Simulation summary

[r2SCAN0] CaWO4 (space group I41/amd), N substituting for O, 1 in 24 (remark: doubtful): theoretical largest eigenvalue gap in the neighborhood of the Fermi level = 3.448 eV
[rMS-RPBEl] Ca6Mg5Al (space group C2/m, monoclinic), neutral Ca-site vacancy (next to 1 Al, 6 Ca and 7 Mg), vs. pure elements, 24 atoms/cell (remark: doubtful: it includes the strain energy of another functional's geometry): defect formation enthalpy ΔHf = 0.67 eV
[PET-OMAD-S (machine-learned potential)] InGaS3 (space group P61, hexagonal), Zn on the Ga site, substituted fraction x = 1/6: substitution energy = 0.89 eV
[PBEsol] Pt5NiGe3 (space group Amm2): B0 = 200 GPa
[PBEsol] CaPtH4 (space group Immm, orthorhombic), (100) facet, thickness t = 9.6 Å: theoretical direct band gap = 1.292 eV
[LDA] TiFeIrGa (space group F-43m, cubic), Pd on the Ir site, substituted fraction x = 1/8 (remark: doubtful: it includes the strain energy of another functional's geometry): substitution energy = 0.88 eV
[HSE06] YSi2 (space group P6/mmm, hexagonal), In on the Y site, substituted fraction x = 1/8: substitution energy = 3.79 eV
[rMS-RPBEl] ordered Cd0.25Zn0.75Se0.5Te0.5 (space group P3m1, trigonal) (remark: doubtful: the gap is so narrow that the bands may be inverted): hole eff. mass (directional harmonic avg.) = 0.217 m0
[r2SCAN] Rb2CdSnCl6 (space group R-3, rhombohedral), (10-10) facet, thickness t = 6.6 Å: E_surf = 0.17 J/m^2
[r2SCAN] Hf2Pd9Sn (space group P4/mmm, tetragonal): unit-cell parameter a = 3.986 Å, unit-cell edge length c = 11.97 Å
[PBEsol] SiSn (space group P63mc), (11-20) surface, 8.4 Å film, hydrogen-capped: conduction band minimum below the vacuum level = 3.29 eV
[TM] HfPt2S3Se3, N on the S site (site 2 of 3) in a sheet, substituted fraction x = 1/9 (remark: doubtful): E_vac − E_VBM = 5.58 eV
[EAM (force field)] Fe3Co4 (space group I4/mmm) (remark: without LO-TO splitting): ω_max(Γ) = 288 cm-1
[PBEsol] AgAuCuSn (space group P21/m, monoclinic): atomic volume = 17.0 Å³/atom
[PBEsol] MgLaYAl (space group F-43m), (110) surface, 7.9 Å film: near-Fermi-level density of states (DOS, window half-width ≈ 0.2 eV) = 0.928 states/eV per atom
[optB88-vdW] AuGeP2 (space group I-42d), (110) surface, 5.9 Å film: near-Fermi-level density of states (DOS, window half-width ≈ 0.2 eV) = 0.625 states/eV per atom
[PBEsol] K2AgAuSeS (space group Cm, monoclinic): S-wave velocity of the polycrystalline material = 1.820 km s⁻¹, Debye temperature from elastic wave velocities = 205.4 K
[PBEsol] ScRuCoP2 (space group I-4m2, tetragonal): lowest optical-branch frequency at the BZ center (negative for an imaginary mode) = 144.5 cm-1
[HSE06] CsSnS3, thin film exposing the (110) face, ca. 7 Å thick, outermost sulfur exchanged for selenium: theoretical direct band gap = 2.963 eV
[r2SCAN] PbGeTeO6 (space group P312, trigonal): CBM effective mass = 0.42 m0
[MN15] KLaIn2Cl6 (space group R3, rhombohedral), Br on the Cl site (site 2 of 2), substituted fraction x = 1/18: theoretical largest eigenvalue gap in the neighborhood of the Fermi level = 5.491 eV, theoretical E_LUMO − E_HOMO = 5.491 eV
[PBEsol] K6CuSi2O8 (space group P-1, triclinic), F on the O site (site 4 of 4), substituted fraction x = 1/16 (remark: doubtful): theoretical largest eigenvalue gap in the neighborhood of the Fermi level = 1.108 eV
[optB88-vdW] LaRh2P2 (space group Cmme, orthorhombic), Y on the La site, substituted fraction x = 1/6 (remark: doubtful: it includes the strain energy of another functional's geometry): substitution energy = 0.23 eV
[HSE06] Rh2Co8Pt (space group C2/m) (remark: doubtful: it includes the strain energy of another functional's geometry): formation energy per atom = -0.24 eV atom⁻¹
[MS-PBEl] AuAg2Sn4 (space group C2/m, monoclinic): near-Fermi-level density of states (DOS, window half-width ≈ 0.2 eV) = 0.370 states/eV per atom
[HISS] AgIn2SbTe2 (space group Cmc21, orthorhombic), (010) facet, thickness t = 11.8 Å (remark: doubtful: it includes the strain energy of another functional's geometry): E_surf = 0.22 J/m^2
[HSE06] Pt3Ni (space group P-6m2, hexagonal), neutral Ni on the Pt site (next to 12 Pt), 36 atoms per supercell: near-Fermi-level density of states (DOS, window half-width ≈ 0.4 eV) = 0.478 states/eV per atom, spin polarization P close to the Fermi level = -14.20 %, total spin moment per cell = 19.28 Bohr magnetons, largest single-site spin moment (m_max) = 1.364 Bohr magnetons
[rVV10] HfRh6Si4 (space group P-6m2, hexagonal), Ir on the Rh site (5-fold site), substituted fraction x = 1/18: near-Fermi-level density of states (DOS, window half-width ≈ 0.4 eV) = 0.412 states/eV per atom
[r2SCAN] ZnSiSb2 (space group I-42d, tetragonal), (110) facet, thickness t = 6.4 Å: E_surf = 0.63 J/m^2
[r2SCAN] Ti4CP2N (space group P-3m1, trigonal), (11-20) facet, thickness t = 6.3 Å: work function φ = 4.16 eV
[r2SCAN+rVV10] NaCuMnSe2 (space group Cm), Ag substituting for Cu, 1 in 6: total spin moment per cell = 0.000 Bohr magnetons, largest single-site spin moment (m_max) = 4.309 Bohr magnetons
[LAK] HfO2 (space group C2/m, monoclinic), (110) facet, thickness t = 8.9 Å (remark: doubtful: it includes the strain energy of another functional's geometry): E_surf = 1.04 J/m^2